DFT results

compound & space group & case & functional & remark & result \\
\hline
Cu$_{4}$Mg$_{2}$Ca & I4/mmm & - & PBEsol & - & atomic volume 16.5 Å3/atom \\
CdCu$_{2}$GeS$_{3}$Te & Cm & - & PBEsol & - & Debye temperature derived from elastic moduli 270.4 K; hole effective mass m$_{h}$* harmonically averaged over directions 0.227 m_0 \\
MgRh3B & Pm-3m & - & PBEsol & - & formation energy -0.37 eV per atom \\
Ni$_{3}$Ta & Pm-3n & Cu$_{\mathrm{Ni}}$, site fraction 1/24 & r2SCAN & - & lattice parameter a 4.613 angstrom; average bond length at the dopant site (14 nearest neighbors) 2.682 angstrom; change in average atomic volume 0.251 % \\
ZnAgCr$_{4}$Te$_{4}$Se$_{4}$ & Imm2 & - & r2SCAN+rVV10 & doubtful: it includes the strain energy of another functional's geometry & alloy formation enthalpy from the F-43m parent compounds Cr$_{4}$AgZnTe$_{8}$ and Cr$_{4}$AgZnSe$_{8}$ 19.33 meV/atom \\
HfTa2Nb2 & - & (0001) film, about 10 Å thick (on the ordered crystal's own axes), with Ti for the outermost Ta & HSE06 & - & near-Fermi-level density of states (DOS, window half-width ≈ 0.2 eV) 0.812 states/eV per atom; spin polarization near the Fermi level 1.43 %; largest atomic spin magnetic moment 1.456 Bohr magnetons \\
VZn7 & Fm-3m & - & LDA & - & near-Fermi-level density of states (DOS, window half-width ≈ 0.4 eV) 0.463 states/eV per atom \\
KZrF5 & Immm & (001) surface, 9.1 Å film & HSE06 & - & computed band gap 8.30 eV \\
GaInNa$_{2}$S$_{4}$ & I-4 & - & PBEsol & - & formation energy -0.91 eV per atom \\
Sc6As2S & C2/m & (110) surface, 14.1 Å film & HSE06 & doubtful: it includes the strain energy of another functional's geometry & γ$_{surf}$ 1.49 J m⁻² \\
Ag$_{2}$PtY & I4/mmm & - & PET-OMAD-S (machine-learned potential) & - & atomic volume 18.2 Å3/atom \\
Al$_{2}$PtNiCo$_{3}$Ti$_{3}$ & Cm & - & GAM & doubtful: it includes the strain energy of another functional's geometry & alloy formation enthalpy from the C2/m parent compounds Ti$_{3}$Co$_{3}$Pt$_{2}$Al$_{2}$ and Ti$_{3}$Co$_{3}$Ni$_{2}$Al$_{2}$ -0.148 meV/atom \\
MoZr$_{4}$HfN$_{6}$ & P3m1 & C$_{\mathrm{N}}$ (site 4 of 6), site fraction 1/24 & PBEsol & - & near-Fermi-level density of states (DOS, window half-width ≈ 0.4 eV) 0.402 states/eV per atom \\
zinc tetracyanidoborate & - & neutral C monovacancy (V_C) (site 2 of 2) in a sheet, supercell size: 19 atoms & HSE06 & doubtful: two programs disagree under PBEsol & mean radial displacement of the defect's first coordination shell (positive outward) -1.026 angstrom; largest displacement of a host atom 1.086 angstrom \\
Sc$_{4}$Se$_{3}$S & Cmmm & V$_{\mathrm{Se}}^{0}$ (site 2 of 2), 32-atom host supercell & r2SCAN & - & mean radial displacement of the defect's first coordination shell (positive outward) -0.075 angstrom; largest displacement of a host atom 0.082 angstrom \\
Al$_{2}$CuPt$_{3}$(110) surface & P4/mmm & t$_{film}$ = 6.0 Å & HSE06 & - & computed band gap 0.00 eV \\